TM gives Pt₆ZnSb in P4/mmm (biaxial ε∥ = +2.4%, (001) plane) a mean density of states in a window of roughly ±0.2 eV centred on EF of 0.584 states/eV per atom.
PBEsol predicts that RuB in P-6m2 has a mean density of states in a window of roughly ±0.2 eV centred on EF of 0.269 states/eV per atom and a mean Fermi velocity ⟨vF⟩ of 6.718 10⁵ m/s.
rMS-RPBEl predicts that InMgSb in R3m (biaxial ε∥ = -3.6%, (0001) plane) has a mean density of states in a window of roughly ±0.2 eV centred on EF of 0.347 states/eV per atom.
LDA predicts that Zr₈MnNi in C2/m (+0.75% [010] uniaxial strain) has a mean density of states in a window of roughly ±0.2 eV centred on EF of 1.260 states/eV per atom.
optB86b-vdW gives PbSnGePAs in P1 a mean density of states in a window of roughly ±0.2 eV centred on EF of 0.195 states/eV per atom.
PBEsol predicts that Y2Au3Si in Pmm2 (+1.5% biaxial strain in the (100) plane, other dimensions held) has a mean density of states in a window of roughly ±0.2 eV centred on EF of 0.474 states/eV per atom and a mean in-plane stress (negative in compression) of 4.624 GPa.
As measured, VFe (Pm-3m) has an ordered moment of 0.9 μB (for Fe, ordered alloy, sublattice average, slight atomic disorder, neutron diffraction). v2-sregTM predicts that VFe in P4/mmm (remark: doubtful) has a mean density of states in a window of roughly ±0.2 eV centred on EF of 1.046 states/eV per atom, a mean Fermi velocity ⟨vF⟩ of 3.195 10⁵ m/s, a spin polarization near the Fermi level of 56.11 % and a largest on-site spin moment of 1.650 μ_B.
LDA predicts that a 2D slab of FeCoPI (+3% in-plane biaxial strain) has a mean density of states in a window of roughly ±0.2 eV centred on EF of 0.659 states/eV per atom.
PBEsol predicts that ScTiCoZn in P4mm (cell parameters taken from ScZrCoZn) has a mean density of states in a window of roughly ±0.2 eV centred on EF of 0.945 states/eV per atom, a mean Fermi velocity ⟨vF⟩ of 2.477 10⁵ m/s, a spin polarization near the Fermi level of -6.56 % and a largest on-site spin moment of 0.246 μ_B.
WC gives Cr5Re2 in I4/mmm a mean density of states in a window of roughly ±0.2 eV centred on EF of 0.950 states/eV per atom.
PBEsol predicts that AlMo₅ in Cmmm (biaxial ε∥ = -0.75%, (010) plane) has a mean density of states in a window of roughly ±0.2 eV centred on EF of 0.772 states/eV per atom, an E_strained − E_unstrained of 1.601 meV atom⁻¹ and a mean in-plane stress (negative in compression) of -2.368 GPa.
LDA gives YBi in Pm-3m (cell parameters taken from ScBi) a mean density of states in a window of roughly ±0.2 eV centred on EF of 1.097 states/eV per atom.
LDA gives YCu₂AlGa in I4mm a mean density of states in a window of roughly ±0.2 eV centred on EF of 0.521 states/eV per atom.
WC predicts that AgScInAl in Pmmm (+1.5% [010] uniaxial strain) has a mean density of states in a window of roughly ±0.2 eV centred on EF of 0.547 states/eV per atom and a mean Fermi velocity ⟨vF⟩ of 5.953 10⁵ m/s.
optB88-vdW+SOC gives Co3PdNi2 in P2/m a mean density of states in a window of roughly ±0.2 eV centred on EF of 1.149 states/eV per atom, a largest on-site spin moment of 1.726 μ_B and a max. abs. orbital moment on a single atom of 0.084 μ_B.
vdW-DF2 predicts that CaCuO₂ in Cmmm (at a pressure of 12 GPa) has a mean density of states in a window of roughly ±0.2 eV centred on EF of 0.267 states/eV per atom.